Compound	Symmetry	Functional	Average Bader volume of K [Å3]	Average Bader volume of Li [Å3]	Average Bader volume of Pd [Å3]	Average Bader volume of O [Å3]
potassium lithium palladium oxide (K2Li2PdO4)	C2/m	r²SCAN	17.0	2.6	11.7	14.1